LuCo4B (P6/mmm): calculated and measured properties

Lattice constant a. Calculations give 4.95 Å with PBE and 4.87 Å with PBEsol. Measurements give 4.94 Å (CeCo4B type, 298 K) and 4.95 Å (CeCo4B type, 298 K).

Net moment. Calculations give 0.798 μB/atom with r2SCAN, 0.617 μB/atom with PBE, 0.497 μB/atom with LDA and 0.585 μB/atom with PBEsol. Experiment gives 0.357 μB (saturation moment per atom).

Lattice constant c. Calculations give 6.754 Å with PBEsol and 6.81 Å with PBE. Experiment gives 6.85 Å (CeCo4B type, 298 K) and 6.867 Å (CeCo4B type, 298 K).